Simulation summary

At the PBE+U level, Au1 F4 V1 [Pmmn] shows a formation energy of -2.34 eV/atom. At the PBE level, Hf1 N3 Zr2 [P2/m] shows a formation energy of -1.71 eV/atom.